With r2SCAN meta-GGA, we obtain for Ca5Pt2Sb in I4/mcm, #140 a reflectance at a wavelength of 450 nm of 38 %, a reflectance at a wavelength of 550 nm of 33 %, a reflectance at a wavelength of 633 nm of 36 % and a reflectance at a wavelength of 650 nm of 35 %.
With r2SCAN meta-GGA, we obtain for La2ScRh3Ge4 in P-4m2, #115 a reflectance at a wavelength of 450 nm of 41 %, a reflectance at a wavelength of 550 nm of 45 %, a reflectance at a wavelength of 633 nm of 50 % and a reflectance at a wavelength of 650 nm of 52 %.
With r2SCAN meta-GGA, we obtain for Sc2NiSi in Amm2, #38 a reflectance at a wavelength of 450 nm of 47 %, a reflectance at a wavelength of 550 nm of 50 %, a reflectance at a wavelength of 633 nm of 57 % and a reflectance at a wavelength of 650 nm of 57 %.
With r2SCAN meta-GGA, we obtain for Ti2Mo in Pnma a reflectance at a wavelength of 450 nm of 57 %, a reflectance at a wavelength of 550 nm of 57 %, a reflectance at a wavelength of 633 nm of 60 % and a reflectance at a wavelength of 650 nm of 60 %.
Calculations on Sc2MgInN in P4/mmm with r2SCAN meta-GGA yield a reflectance at a wavelength of 450 nm of 46 %, a reflectance at a wavelength of 550 nm of 47 %, a reflectance at a wavelength of 633 nm of 43 % and a reflectance at a wavelength of 650 nm of 43 %.
Calculations on Ca3Cu6Sn5 in Immm with r2SCAN meta-GGA yield a reflectance at a wavelength of 450 nm of 53 %, a reflectance at a wavelength of 550 nm of 55 %, a reflectance at a wavelength of 633 nm of 56 % and a reflectance at a wavelength of 650 nm of 57 %.
Calculations on C14 TaCr2 with r2SCAN meta-GGA yield a reflectance at a wavelength of 450 nm of 64 %, a reflectance at a wavelength of 550 nm of 62 %, a reflectance at a wavelength of 633 nm of 61 % and a reflectance at a wavelength of 650 nm of 61 %.
Calculations on V2Ni8Ge in C2/m, #12 with r2SCAN meta-GGA yield a reflectance at a wavelength of 450 nm of 65 %, a reflectance at a wavelength of 550 nm of 63 %, a reflectance at a wavelength of 633 nm of 63 % and a reflectance at a wavelength of 650 nm of 63 %.
Calculations on La3Zn3Ga8 in C2/m, #12 with r2SCAN meta-GGA yield a reflectance at a wavelength of 450 nm of 61 %, a reflectance at a wavelength of 550 nm of 63 %, a reflectance at a wavelength of 633 nm of 63 % and a reflectance at a wavelength of 650 nm of 63 %.
With r2SCAN meta-GGA, we obtain for Sc6SnSb2Se3 in C2/m, #12 a reflectance at a wavelength of 450 nm of 37 %, a reflectance at a wavelength of 550 nm of 39 %, a reflectance at a wavelength of 633 nm of 41 % and a reflectance at a wavelength of 650 nm of 41 %.
Calculations on URu2Si2 in I4/mmm, #139 with r2SCAN meta-GGA yield a reflectance at a wavelength of 450 nm of 48 %, a reflectance at a wavelength of 550 nm of 53 %, a reflectance at a wavelength of 633 nm of 49 % and a reflectance at a wavelength of 650 nm of 49 %.
Calculations on In3SnBi in C2/m with r²SCAN+rVV10 yield a reflectance at a wavelength of 450 nm of 85 %, a reflectance at a wavelength of 550 nm of 85 %, a reflectance at a wavelength of 633 nm of 84 % and a reflectance at a wavelength of 650 nm of 84 %.
Calculations on NaAc4Co3O12 in Im-3 with r²SCAN+U yield a reflectance at a wavelength of 450 nm of 18 %, a reflectance at a wavelength of 550 nm of 19 %, a reflectance at a wavelength of 633 nm of 15 % and a reflectance at a wavelength of 650 nm of 14 %.
With r2SCAN meta-GGA, we obtain for La3Cu4Zn4 in Immm, #71 a reflectance at a wavelength of 450 nm of 57 %, a reflectance at a wavelength of 550 nm of 61 %, a reflectance at a wavelength of 633 nm of 64 % and a reflectance at a wavelength of 650 nm of 65 %.
Calculations on ordered Ba0.25Sr0.75Au in Im-3m, #229 with r2SCAN meta-GGA yield a reflectance at a wavelength of 450 nm of 16 %, a reflectance at a wavelength of 550 nm of 48 %, a reflectance at a wavelength of 633 nm of 49 % and a reflectance at a wavelength of 650 nm of 50 %.
Calculations on Pd2Cu2AgAu2 in C2/m with r2SCAN meta-GGA yield a reflectance at a wavelength of 450 nm of 53 %, a reflectance at a wavelength of 550 nm of 57 %, a reflectance at a wavelength of 633 nm of 62 % and a reflectance at a wavelength of 650 nm of 63 %.
Calculations on La2Ni4In3 in Cmce, #64 with r2SCAN meta-GGA yield a reflectance at a wavelength of 450 nm of 49 %, a reflectance at a wavelength of 550 nm of 49 %, a reflectance at a wavelength of 633 nm of 50 % and a reflectance at a wavelength of 650 nm of 50 %.
With r2SCAN meta-GGA, we obtain for YScB4 in Immm, #71 a reflectance at a wavelength of 450 nm of 36 %, a reflectance at a wavelength of 550 nm of 37 %, a reflectance at a wavelength of 633 nm of 33 % and a reflectance at a wavelength of 650 nm of 33 %.
Calculations on Fe5B2 in Cmmm with r2SCAN meta-GGA yield a reflectance at a wavelength of 450 nm of 52 %, a reflectance at a wavelength of 550 nm of 56 %, a reflectance at a wavelength of 633 nm of 57 % and a reflectance at a wavelength of 650 nm of 56 %.
Calculations on MgPd4Sn2 in R-3m, #166 with r2SCAN meta-GGA yield a reflectance at a wavelength of 450 nm of 32 %, a reflectance at a wavelength of 550 nm of 55 %, a reflectance at a wavelength of 633 nm of 72 % and a reflectance at a wavelength of 650 nm of 76 %.
Calculations on Sc2MnSi in Amm2, #38 with r2SCAN meta-GGA yield a reflectance at a wavelength of 450 nm of 47 %, a reflectance at a wavelength of 550 nm of 55 %, a reflectance at a wavelength of 633 nm of 55 % and a reflectance at a wavelength of 650 nm of 55 %.
Calculations on PaRuPt2 in P4/mmm, #123 with r2SCAN meta-GGA yield a reflectance at a wavelength of 450 nm of 51 %, a reflectance at a wavelength of 550 nm of 48 %, a reflectance at a wavelength of 633 nm of 46 % and a reflectance at a wavelength of 650 nm of 47 %.
Calculations on CrNiRh6 in P4/mmm, #123 with r2SCAN meta-GGA yield a reflectance at a wavelength of 450 nm of 72 %, a reflectance at a wavelength of 550 nm of 74 %, a reflectance at a wavelength of 633 nm of 77 % and a reflectance at a wavelength of 650 nm of 77 %.
With r2SCAN meta-GGA, we obtain for LaPd4Zn2Al in R-3m, #166 a reflectance at a wavelength of 450 nm of 49 %, a reflectance at a wavelength of 550 nm of 58 %, a reflectance at a wavelength of 633 nm of 70 % and a reflectance at a wavelength of 650 nm of 72 %.